Simulation summary

| Crystal | Symmetry | System | Method | Remark | Result | lab value |
|---|---|---|---|---|---|---|
| CCCHCCHO* → CCCHCCO* + H* on Cu(111) | - | - | r2SCAN+rVV10//rev-vdW-DF2 | the same calculation in rev-vdW-DF2 missed its lab check | forward barrier E_a,fwd, referenced to the adsorbed reactant 0.91 eV | - |
| S-adsorbed Ir(111) (θ = 5.2 S/nm², initially adsorbate-free surface) | - | reaction S(g) → S(surface), 0.76 nm² supercell | r2SCAN+rVV10 | this method missed its lab check | mean reaction energy between zero coverage and this coverage -5.67 eV | - |
| a single Mo adatom on Ru(0001) with Pd in a quarter of its top layer | - | - | RPBE | not checked against measurements; the added element's arrangement is assumed | lowest-barrier direction's hop activation energy 1.490 eV | - |
| T-phase (P42/nmc) ZrO2 (112) film with 8 layers of metal ions and vacuum on both sides | - | Miller indices referred to a 3.6 × 3.6 × 5.2 Å cell, 1 H2O adsorbed per 37 Å² surface cell on each side | one-shot HSE06 on r2SCAN+rVV10 orbitals and geometries | not checked against measurements; it may have no barrier to the lower form; only metastable | formation energy relative to monoclinic P21/c bulk and gas-phase H2O at 0 K 266.8 meV per cation | - |
| NH2 adsorbed on bare monoclinic HfO2(001) | - | coverage 0.95 per nm², intact | RPBE-D3//r2SCAN+rVV10 | not checked against measurements; the surface is metastable, as it has a lower form | electronic adsorption energy ΔE_ads, exothermic negative -1.55 eV | - |
| amorphous SiO2 film surface with an areal OH density of 4.1/nm² | - | MoO2Cl2 adsorbed on a full inhibitor layer of 2,2,6,6-tetramethyl-3,5-heptanedione (enol) (bound by Hthd + OH* → C11H19O2* + H2O; 1.4 per nm²), less one molecule per cell,, cell footprint 1.45 nm², gas pressure set to 10 Pa | transition-state theory on HSE06-D3(BJ)//r2SCAN+rVV10 | not checked against measurements; one patch of a glass that a learned potential made; the slab has a lower form; with estimated vibrations | log10(θ) at adsorption-desorption equilibrium for the intact molecule, 400 °C, reactions ignored -6.3 | - |
| PtSi | Pnma, No. 62 | (201) facet, outer planes as cut: Pt/Si/Pt/Si at depths of 0.0/0.1/0.3/0.6 Å, axes: 5.7 × 3.6 × 6.0 Å | optB88-vdW//rev-vdW-DF2 | not checked against measurements | work function Φ 5.28 eV | PtSi (Pnma): work function = 5.4 eV (300 K) |
| amorphous Ga-Zn mixed oxide with a molar Ga-to-Zn ratio of 1:5 | - | O atom (neighbours Ga at 1.84 Å (which has 3 O), Zn at 1.92 Å (3 O), Zn at 1.94 Å (4 O); 2.8 Å from the defect) at an O vacancy (charge +1; the missing O was bonded to 1 Ga and 3 Zn; nearest metals Ga at 1.8 Å, Zn at 2.3 Å, Zn at 2.3 Å, Zn at 2.4 Å and Zn at 3.5 Å) | HSE06 on r2SCAN geometries | not checked against measurements; a learned potential made the glass; this form is never the stable one in HSE06 | A_iso(¹⁷O) -46.6 MHz; oxygen-17 principal hyperfine parameter A of smallest magnitude -26.2 MHz; principal value of A(¹⁷O) with the second-largest magnitude -26.8 MHz; principal ¹⁷O HFCC (largest in magnitude) -86.9 MHz | - |
| Pd7P3 | R-3 | r2SCAN structure | HSE06 + Boltzmann transport with a constant relaxation time | the same calculation in r2SCAN missed its lab check on Hall coefficients for a constant mean free path; the mean Hall coefficient's sign depends on the scattering that is assumed | ordinary Hall effect (OHE) coefficient in a weak a-axis magnetic field at 295 K (negative for electrons) -5.49 ×10⁻¹⁰ m³/C; initial slope dρ_H/dB of the ordinary Hall resistivity at 295 K for B ∥ c (negative if electron-like) -2.75 ×10⁻¹⁰ m³/C; ordinary R_H at 295 K (low-field limit, directional average, negative if electron-like) -4.57 ×10⁻¹⁰ m³/C | - |
| isolated neutral Kr–Cs atom pair | - | lowest-energy electronic solution found, vs. two non-interacting atoms | scalar-relativistic Hartree-Fock | not checked against measurements | potential energy of interaction with the atoms 1.3 Å apart 97.99 eV; potential energy of interaction with the atoms 1.4 Å apart 72.39 eV; potential energy of interaction with the atoms 1.5 Å apart 54.00 eV; potential energy of interaction with the atoms 1.6 Å apart 40.34 eV; potential energy of interaction with the atoms 1.8 Å apart 22.82 eV; potential energy of interaction with the atoms 2 Å apart 12.97 eV | - |
| dissociation of SiCl2I2* into SiClI2* and Cl* on the Si-terminated TiSi(210) surface (lattice parameters b < c < a) | - | - | RPBE//rev-vdW-DF2 | not checked against measurements; an adsorbate has partly split | energy of reaction with all species adsorbed separately -0.93 eV | - |
| [VCl(OH)3(H2O)]⁻(aq) | - | trigonal bipyramidal, triplet | B3LYP-D4/C-PCM with no outer waters | - | distance from the most positive H to its bonded O atom 0.971 angstrom; vibrational zero-point energy 168.8 kJ/mol; vanadium coordination number (CN) 5 | - |
| bare Mo(110) | - | reaction nPrCOOH → C4H7O* + O* + H* (in which further bonds part too; nPrCOOH = butanoic acid), 1.12 nm² cell | r2SCAN+rVV10 | not checked against measurements; other bonds change too | reaction energy from the separated reactants to the adsorbed products -4.62 eV | - |
| InGaZnO4 in the amorphous phase | - | O atom (neighbours Ga at 1.89 Å (which has 4 O), Zn at 1.98 Å (4 O), Zn at 2.07 Å (4 O), In at 2.24 Å (5 O); 3.23 Å from the defect) at an O vacancy (charge +2; the missing O was bonded to 1 In, 1 Ga and 1 Zn; nearest metals Zn at 2.0 Å, Ga at 2.3 Å, In at 2.5 Å, Ga at 3.1 Å and Ga at 3.3 Å), broadened by 1 eV, energy scale aligned to the experimental peak of ZnO | LAK with a full core hole on r2SCAN geometries | such values missed their lab check; a learned potential made the glass | onset energy of the oxygen K-edge NEXAFS spectrum at the 0.25 Mb level 532.59 eV; intensity-weighted mean energy of the O K-edge absorption (528–548 eV) 538.31 eV; E_peak (O K-edge XAS, peak 1 of 2) 534.1 eV; position of the 2nd of 2 oxygen K-edge absorption peaks 542.7 eV | - |
| the reaction SiI2OC(CH3)(CHC(CH3)(O))* → SiIOC(CH3)(CHC(CH3)(O))* + I* on Ru/Si-terminated CsCl-type RuSi(110) | - | - | harmonic transition-state theory on rev-vdW-DF2 | this method missed its lab check on barriers | log10 of the rate constant of the forward reaction in s⁻¹ at 200 °C 9.8; log10 of the rate constant of the forward reaction in s⁻¹ at 300 °C 10.1; log10 of the rate constant of the forward reaction in s⁻¹ at 400 °C 10.3; common logarithm of the rate constant of the back reaction in s⁻¹ per site, at 300 °C and unit coverages 8.6 | - |
| 4H-SiC | - | Si_i, 4H structure, charge state 0, at the silicon site coordinated by 4 carbon atoms at 1.89 to 1.90 Å | r2SCAN | - | mean QTAIM charge q(C) of 2 atoms 3.5 Å from the centre of the defect -2.69 e; net atomic charge from Bader analysis for one C atom 3.7 Å from the center of the defect -2.71 e | - |